Simulation summary

Within binary-encounter-Bethe (BEB) theory on Hartree-Fock orbitals with an ωB97M-V threshold, gaseous XeF4 (name: xenon tetrafluoride) (remark: not checked against measurements) is found to have a total EI cross section (15 eV) of 0.116 Å².
gaseous B(OH)3 (name: trihydroxyborane) was studied in binary-encounter-Bethe (BEB) theory on G0W0 levels//ωB97X-D3(BJ) (remark: not checked against measurements), where its total EI cross section (15 eV) equals 0.360 Å², its total EI cross section (20 eV) equals 1.66 Å², its total EI cross section (30 eV) equals 3.99 Å², its total EI cross section (50 eV) equals 6.33 Å², its total EI cross section (70 eV) equals 7.16 Å² and its total EI cross section (100 eV) equals 7.37 Å².
gaseous CrO2(OH) (name: hydroxodioxochromium) was studied in binary-encounter-Bethe (BEB) theory on Hartree-Fock orbitals with an ωB97M-V threshold (remark: not checked against measurements; its ionization threshold is unsure), where its total EI cross section (15 eV) equals 0.248 Å².
gaseous SnF4(PH3) (name: tetrafluoro(phosphine)tin) was studied in binary-encounter-Bethe (BEB) theory on G0W0 levels//ωB97X-D3(BJ) (remark: not checked against measurements), where its total EI cross section (15 eV) equals 0.266 Å², its total EI cross section (20 eV) equals 2.45 Å², its total EI cross section (30 eV) equals 6.34 Å², its total EI cross section (50 eV) equals 10.2 Å², its total EI cross section (70 eV) equals 11.5 Å² and its total EI cross section (100 eV) equals 11.9 Å².